Compound & Space group & Method & Remark & Energy relative to the P1 structure [meV/atom] \\
\hline
alpha-cristobalite silicon(IV) oxide & - & PBEsol & - & -35.66 \\
AlSe2 & P63/mmc & OFR2 & doubtful: it includes the strain energy of another functional's geometry & 195.0 \\
selenious anhydride & P4$_2$/mnm, no. 136 & HSE06+D3(BJ) & doubtful: it includes the strain energy of another functional's geometry & 477.6 \\
Se1 Te1 Zr1 & P3m1, no. 156 & PET-MAD-S 1.6 (machine-learned potential) & doubtful: it includes the strain energy of another functional's geometry & -4.77 \\
TeSe & P63/mmc & RPA@r²SCAN & doubtful: it includes the strain energy of another functional's geometry & 256.3 \\